r2SCAN+rVV10 predicts that a W atom (in Cl4W; bonded to 4 Cl, and to 4 Pd of the surface) of the adsorbed product of the step WCl5 → WCl4* + Cl* on bare Pd(111) (coverage 0.95 per nm²) (remark: the product may have lower forms) has a length of the shortest tungsten–chlorine bond of 2.30 Å, a maximum W–Cl bond length of 2.42 Å, a shortest W(adsorbate)–Pd(surface) bond length of 2.45 Å, a W-Pd bond length to surface (max) of 2.91 Å and a height above the topmost non-hydrogen atom of the adsorbate-free surface of 1.9 Å.